Computed values

With HSE03, we obtain for the monoclinic Ni$_2$Ge$_3$O$_8$(110) surface (C2/m, no. 12) (4.9 Å film) an electron affinity of 4.19 eV.
With LDA, we obtain for the (101) face of tetragonal PdS (palladium sulfide) (P4$_2$/mmc, no. 131) (9.1 Å film) an electron affinity of 5.52 eV.
With PBEsol, we obtain for the tetragonal ordered In$_{0.5}$Al$_{0.5}$Se(100) surface (I4/mcm, no. 140) (4.1 Å film) an electron affinity of 5.32 eV.
Calculations on the (110) face of monoclinic Cd$_2$SnO$_4$ (cadmium stannate) (C2/m, no. 12) (12.5 Å film) with mBEEF yield an electron affinity of 5.28 eV.